Within PBEsol, the (110) surface plane of Zr6C3O2 in C2/m (4.7 Å thick) is found to have a density of states within about 0.2 eV of the Fermi energy of 0.774 states/eV per atom.
The (11-20) surface plane of CaYPd4Al2 in P-6m2 (8.6 Å thick) was studied in mBEEF, where its density of states within about 0.2 eV of the Fermi energy equals 0.493 states/eV per atom.
Within optB88-vdW, the (010) surface plane of MnPt2Zn8 in Immm (3.5 Å thick) (remark: not the ground state) is found to have a density of states within about 0.2 eV of the Fermi energy of 0.504 states/eV per atom and a maximum spin magnetic moment on a single atom of 4.264 μ_B.
The (010) surface plane of Mn2Co3Si in Cmmm (17.9 Å thick) was studied in r2SCAN, where its density of states within about 0.2 eV of the Fermi energy equals 0.422 states/eV per atom, its degree of spin polarisation around E_F equals 50.31 % and its maximum spin magnetic moment on a single atom equals 3.729 μ_B.
The (100) surface plane of HfCoSi in P4/nmm (11.1 Å thick) was studied in r2SCAN, where its density of states within about 0.2 eV of the Fermi energy equals 0.654 states/eV per atom.
The (11-20) surface plane of LaRhCuZn in R3m (8.5 Å thick) was studied in HSE06, where its density of states within about 0.2 eV of the Fermi energy equals 0.479 states/eV per atom.
Within r2SCAN, the (101) surface of La5Ga4Al in P4/mmm (3.6 Å film) (remark: doubtful) is found to have a density of states within about 0.2 eV of the Fermi energy of 1.323 states/eV per atom.
The (100) surface plane of WCoPt2 in I4/mmm (5.7 Å thick) was studied in HSE06 (remark: doubtful), where its density of states within about 0.2 eV of the Fermi energy equals 0.323 states/eV per atom and its degree of spin polarisation around E_F equals 0.83 %.
The (100) surface of SrCuGa2Al in I-4m2 (4.2 Å film) was studied in HSE06, where its density of states within about 0.2 eV of the Fermi energy equals 0.423 states/eV per atom.
Within HSE06, the (100) surface plane of Zr2InAl in I-4m2 (10.4 Å thick) is found to have a density of states within about 0.2 eV of the Fermi energy of 0.595 states/eV per atom.
The (100) surface plane of B19 MoRh (13.1 Å thick) was studied in HSE06, where its density of states within about 0.2 eV of the Fermi energy equals 0.613 states/eV per atom.
The (110) surface plane of MgAg2Cu in Fm-3m (11.1 Å thick) was studied in SOGGA, where its density of states within about 0.2 eV of the Fermi energy equals 0.335 states/eV per atom.
Within HSE06, a (11-20) film of CaNiSi2 (~8 Å thick, indexed on the ordered crystal's axes, outermost Ca replaced by Ba) is found to have a density of states within about 0.2 eV of the Fermi energy of 0.356 states/eV per atom.
Within r2SCAN+D3(BJ)-ATM, the (110) surface of Ta3Nb5 in P4/mmm (9.3 Å film) is found to have a density of states within about 0.2 eV of the Fermi energy of 1.289 states/eV per atom.
Within PBEsol, RhCo in P-3m1 is found to have a density of states within about 0.2 eV of the Fermi energy of 1.312 states/eV per atom, a degree of spin polarisation around E_F of -19.10 % and a maximum spin magnetic moment on a single atom of 1.744 μ_B.
RhPtNiGa in F-43m was studied in HSE06 (remark: doubtful: the cells may be in different spin or electronic states, so their differences needn't come from the stated change), where its density of states within about 0.2 eV of the Fermi energy equals 0.655 states/eV per atom, its degree of spin polarisation around E_F equals -82.76 % and its maximum spin magnetic moment on a single atom equals 1.118 μ_B.
The (11-20) surface of MgLaNi2Ga2 in P-3m1 (8.4 Å film) was studied in PBEsol, where its density of states within about 0.2 eV of the Fermi energy equals 0.723 states/eV per atom.
The (110) surface plane of TaNbVW in F-43m (9.0 Å thick) was studied in PBEsol, where its density of states within about 0.2 eV of the Fermi energy equals 1.149 states/eV per atom.
The (10-11) surface plane of Ni4Zn in R-3m (4.3 Å thick) was studied in PBEsol, where its density of states within about 0.2 eV of the Fermi energy equals 1.662 states/eV per atom, its degree of spin polarisation around E_F equals -69.36 % and its maximum spin magnetic moment on a single atom equals 0.781 μ_B.
The (100) surface of Mn4RhCo3 in I4/mmm (8.1 Å film) was studied in r2SCAN+rVV10, where its density of states within about 0.2 eV of the Fermi energy equals 0.680 states/eV per atom, its degree of spin polarisation around E_F equals 42.79 % and its maximum spin magnetic moment on a single atom equals 3.780 μ_B.
The (100) surface of Zr4NiGa in I422 (6.7 Å film) was studied in OFR2, where its density of states within about 0.2 eV of the Fermi energy equals 1.017 states/eV per atom.
Within BEEF-vdW, the (001) surface plane of inverse trirutile WV2O6 (8.6 Å thick) is found to have a density of states within about 0.2 eV of the Fermi energy of 0.490 states/eV per atom, a degree of spin polarisation around E_F of 94.78 % and a maximum spin magnetic moment on a single atom of 1.648 μ_B.
The (11-20) surface plane of TiPdGe in P-6m2 (10.6 Å thick) was studied in r2SCAN+rVV10, where its density of states within about 0.2 eV of the Fermi energy equals 0.618 states/eV per atom.
A (010) film of TiCoNi2Al2 (about 12 Å thick (on the ordered crystal's own axes), with Si for the outermost Al) was studied in r2SCAN, where its density of states within about 0.2 eV of the Fermi energy equals 0.584 states/eV per atom.